DFT results

At the r²SCAN+rVV10 level, trigonal indium zirconium sulfide InZrS₂ (P3m1, no. 156) shows an absorptive part of the interband relative permittivity at 3 eV of 7.8 and an absorptive part of the interband relative permittivity at 5 eV of 7.1.
According to r2SCAN meta-GGA, hexagonal Co₇Pd intermetallic (P6̄m2, no. 187) has an absorptive part of the interband relative permittivity at 0.5 eV of 55, an absorptive part of the interband relative permittivity at 0.75 eV of 35, an absorptive part of the interband relative permittivity at 1 eV of 29, an absorptive part of the interband relative permittivity at 1.25 eV of 36, an absorptive part of the interband relative permittivity at 1.5 eV of 39 and an absorptive part of the interband relative permittivity at 2 eV of 35.
According to r2SCAN meta-GGA, tetragonal Ba₂Pd₃CuGa₄ intermetallic (P4̄m2, no. 115) has an absorptive part of the interband relative permittivity at 3 eV of 5.6 and an absorptive part of the interband relative permittivity at 5 eV of 4.9.
At the r2SCAN meta-GGA level, monoclinic Ba₃Ni₂Zn₄ intermetallic (C2/m, no. 12) shows an absorptive part of the interband relative permittivity at 0.5 eV of 67, an absorptive part of the interband relative permittivity at 0.75 eV of 44, an absorptive part of the interband relative permittivity at 1 eV of 29, an absorptive part of the interband relative permittivity at 1.25 eV of 24, an absorptive part of the interband relative permittivity at 1.5 eV of 20 and an absorptive part of the interband relative permittivity at 2 eV of 14.
At the r2SCAN meta-GGA level, orthorhombic Al₂GaPt₂NiHf₃ (Amm2, no. 38) shows an absorptive part of the interband relative permittivity at 0.5 eV of 4.1, an absorptive part of the interband relative permittivity at 0.75 eV of 9.8, an absorptive part of the interband relative permittivity at 1 eV of 36, an absorptive part of the interband relative permittivity at 1.25 eV of 37, an absorptive part of the interband relative permittivity at 1.5 eV of 27 and an absorptive part of the interband relative permittivity at 2 eV of 26.
According to r2SCAN meta-GGA, hexagonal Hf₆Ga₂Al intermetallic (P6̄2m, no. 189) has an absorptive part of the interband relative permittivity at 0.5 eV of 43, an absorptive part of the interband relative permittivity at 0.75 eV of 35, an absorptive part of the interband relative permittivity at 1 eV of 25, an absorptive part of the interband relative permittivity at 1.25 eV of 25, an absorptive part of the interband relative permittivity at 1.5 eV of 25 and an absorptive part of the interband relative permittivity at 2 eV of 20.
According to r2SCAN meta-GGA, orthorhombic HfZr₂Cu₃Al₃ intermetallic (Amm2, no. 38) has an absorptive part of the interband relative permittivity at 0.5 eV of 44, an absorptive part of the interband relative permittivity at 0.75 eV of 47, an absorptive part of the interband relative permittivity at 1 eV of 49, an absorptive part of the interband relative permittivity at 1.25 eV of 37, an absorptive part of the interband relative permittivity at 1.5 eV of 29 and an absorptive part of the interband relative permittivity at 2 eV of 23.
At the r²SCAN+rVV10 level, La6P5Se (C2/m) shows an absorptive part of the interband relative permittivity at 3 eV of 6.4 and an absorptive part of the interband relative permittivity at 5 eV of 7.3.
At the r2SCAN meta-GGA level, orthorhombic copper gold silicide Cu₂AuSi (Pmm2, no. 25) shows an absorptive part of the interband relative permittivity at 3 eV of 12 and an absorptive part of the interband relative permittivity at 5 eV of 7.0.
According to r2SCAN meta-GGA, BaMgAg2Au (Imm2) has an absorptive part of the interband relative permittivity at 0.5 eV of 51, an absorptive part of the interband relative permittivity at 0.75 eV of 56, an absorptive part of the interband relative permittivity at 1 eV of 47, an absorptive part of the interband relative permittivity at 1.25 eV of 26, an absorptive part of the interband relative permittivity at 1.5 eV of 15 and an absorptive part of the interband relative permittivity at 2 eV of 9.4.
According to r2SCAN meta-GGA, NbPtSi (P-62m) has an absorptive part of the interband relative permittivity at 3 eV of 14 and an absorptive part of the interband relative permittivity at 5 eV of 11.
At the r2SCAN meta-GGA level, VNiIr2 (P4/mmm) shows an absorptive part of the interband relative permittivity at 3 eV of 28 and an absorptive part of the interband relative permittivity at 5 eV of 7.5.
According to r2SCAN meta-GGA, orthorhombic Y₃Pd₅ intermetallic (Cmcm, no. 63) has an absorptive part of the interband relative permittivity at 3 eV of 12 and an absorptive part of the interband relative permittivity at 5 eV of 7.7.
At the r2SCAN meta-GGA level, orthorhombic Mg₈RhSn₂ intermetallic (Immm, no. 71) shows an absorptive part of the interband relative permittivity at 0.5 eV of 46, an absorptive part of the interband relative permittivity at 0.75 eV of 22, an absorptive part of the interband relative permittivity at 1 eV of 20, an absorptive part of the interband relative permittivity at 1.25 eV of 24, an absorptive part of the interband relative permittivity at 1.5 eV of 33 and an absorptive part of the interband relative permittivity at 2 eV of 35.
At the r2SCAN meta-GGA level, monoclinic PtSr₂GeN (P2₁/m, no. 11) shows an absorptive part of the interband relative permittivity at 3 eV of 7.6 and an absorptive part of the interband relative permittivity at 5 eV of 3.7.
According to r2SCAN meta-GGA, trigonal scandium zirconium tin nitride Sc₃ZrSn₂N₂ (P3m1, no. 156) has an absorptive part of the interband relative permittivity at 0.5 eV of 69, an absorptive part of the interband relative permittivity at 0.75 eV of 40, an absorptive part of the interband relative permittivity at 1 eV of 25, an absorptive part of the interband relative permittivity at 1.25 eV of 22, an absorptive part of the interband relative permittivity at 1.5 eV of 18 and an absorptive part of the interband relative permittivity at 2 eV of 17.
According to r2SCAN meta-GGA, hexagonal zirconium indium aluminum nitride Zr₄InAlN₂ (P6̄m2, no. 187) has an absorptive part of the interband relative permittivity at 0.5 eV of 26, an absorptive part of the interband relative permittivity at 0.75 eV of 23, an absorptive part of the interband relative permittivity at 1 eV of 29, an absorptive part of the interband relative permittivity at 1.25 eV of 25, an absorptive part of the interband relative permittivity at 1.5 eV of 23 and an absorptive part of the interband relative permittivity at 2 eV of 20.
At the r2SCAN meta-GGA level, rhombohedral Sc₂CO (R3̄m, no. 166) shows an absorptive part of the interband relative permittivity at 0.5 eV of 1.9, an absorptive part of the interband relative permittivity at 0.75 eV of 7.0, an absorptive part of the interband relative permittivity at 1 eV of 6.6, an absorptive part of the interband relative permittivity at 1.25 eV of 7.8, an absorptive part of the interband relative permittivity at 1.5 eV of 7.7 and an absorptive part of the interband relative permittivity at 2 eV of 7.5.
According to r2SCAN meta-GGA, rhombohedral yttrium platinum gallium boride Y₂Pt₆GaB (R3̄m, no. 166) has an absorptive part of the interband relative permittivity at 3 eV of 11 and an absorptive part of the interband relative permittivity at 5 eV of 6.6.
At the r2SCAN meta-GGA level, orthorhombic Ac₂AgAu₃ intermetallic (Pmm2, no. 25) shows an absorptive part of the interband relative permittivity at 3 eV of 3.1 and an absorptive part of the interband relative permittivity at 5 eV of 6.9.
According to r2SCAN meta-GGA, orthorhombic Ho₃Ir₃Ga₈ intermetallic (Immm, no. 71) has an absorptive part of the interband relative permittivity at 3 eV of 18 and an absorptive part of the interband relative permittivity at 5 eV of 9.6.
According to r2SCAN meta-GGA, tetragonal calcium rhodium copper antimonide Ca₂Rh₃CuSb₄ (P4̄m2, no. 115) has an absorptive part of the interband relative permittivity at 0.5 eV of 59, an absorptive part of the interband relative permittivity at 0.75 eV of 37, an absorptive part of the interband relative permittivity at 1 eV of 24, an absorptive part of the interband relative permittivity at 1.25 eV of 19, an absorptive part of the interband relative permittivity at 1.5 eV of 14 and an absorptive part of the interband relative permittivity at 2 eV of 8.0.
According to r2SCAN meta-GGA, Sc3SiN (Pm-3m) has an absorptive part of the interband relative permittivity at 0.5 eV of 0.69, an absorptive part of the interband relative permittivity at 0.75 eV of 1.5, an absorptive part of the interband relative permittivity at 1 eV of 16, an absorptive part of the interband relative permittivity at 1.25 eV of 33, an absorptive part of the interband relative permittivity at 1.5 eV of 24 and an absorptive part of the interband relative permittivity at 2 eV of 7.4.
At the r²SCAN+rVV10 level, K3Ag2Cl6 (I4/mmm) shows an absorptive part of the interband relative permittivity at 0.5 eV of 0.29, an absorptive part of the interband relative permittivity at 0.75 eV of 1.5, an absorptive part of the interband relative permittivity at 1 eV of 0.51, an absorptive part of the interband relative permittivity at 1.25 eV of 0.40, an absorptive part of the interband relative permittivity at 1.5 eV of 0.24 and an absorptive part of the interband relative permittivity at 2 eV of 0.56.
At the r2SCAN meta-GGA level, tetragonal nickel aluminum germanide Ni₉AlGe₂ (P4/mmm, no. 123) shows an absorptive part of the interband relative permittivity at 3 eV of 9.1 and an absorptive part of the interband relative permittivity at 5 eV of 8.1.
At the r2SCAN meta-GGA level, LaHfTiIr2 (I-4m2) shows an absorptive part of the interband relative permittivity at 0.5 eV of 59, an absorptive part of the interband relative permittivity at 0.75 eV of 30, an absorptive part of the interband relative permittivity at 1 eV of 25, an absorptive part of the interband relative permittivity at 1.25 eV of 22, an absorptive part of the interband relative permittivity at 1.5 eV of 25 and an absorptive part of the interband relative permittivity at 2 eV of 20.
At the r2SCAN meta-GGA level, orthorhombic TiRhPtCu intermetallic (Pmmm, no. 47) shows an absorptive part of the interband relative permittivity at 3 eV of 23 and an absorptive part of the interband relative permittivity at 5 eV of 6.7.
At the r2SCAN meta-GGA level, tetragonal BaPdIn₃ intermetallic (I4mm, no. 107) shows an absorptive part of the interband relative permittivity at 0.5 eV of 32, an absorptive part of the interband relative permittivity at 0.75 eV of 32, an absorptive part of the interband relative permittivity at 1 eV of 40, an absorptive part of the interband relative permittivity at 1.25 eV of 32, an absorptive part of the interband relative permittivity at 1.5 eV of 28 and an absorptive part of the interband relative permittivity at 2 eV of 11.
At the r2SCAN meta-GGA level, monoclinic YPd₈In₂ intermetallic (C2/m, no. 12) shows an absorptive part of the interband relative permittivity at 0.5 eV of 85, an absorptive part of the interband relative permittivity at 0.75 eV of 55, an absorptive part of the interband relative permittivity at 1 eV of 37, an absorptive part of the interband relative permittivity at 1.25 eV of 26, an absorptive part of the interband relative permittivity at 1.5 eV of 21 and an absorptive part of the interband relative permittivity at 2 eV of 17.
At the r²SCAN+rVV10 level, rhombohedral PtY₈Te₄S₃ (R3̄m, no. 166) shows an absorptive part of the interband relative permittivity at 3 eV of 4.9 and an absorptive part of the interband relative permittivity at 5 eV of 8.3.
At the r2SCAN meta-GGA level, orthorhombic titanium cobalt boride Ti₂CoB₂ (Cmmm, no. 65) shows an absorptive part of the interband relative permittivity at 0.5 eV of 39, an absorptive part of the interband relative permittivity at 0.75 eV of 30, an absorptive part of the interband relative permittivity at 1 eV of 20, an absorptive part of the interband relative permittivity at 1.25 eV of 22, an absorptive part of the interband relative permittivity at 1.5 eV of 20 and an absorptive part of the interband relative permittivity at 2 eV of 18.
According to r2SCAN meta-GGA, Ta3ReRu (P4/mmm) has an absorptive part of the interband relative permittivity at 0.5 eV of 63, an absorptive part of the interband relative permittivity at 0.75 eV of 47, an absorptive part of the interband relative permittivity at 1 eV of 34, an absorptive part of the interband relative permittivity at 1.25 eV of 34, an absorptive part of the interband relative permittivity at 1.5 eV of 30 and an absorptive part of the interband relative permittivity at 2 eV of 30.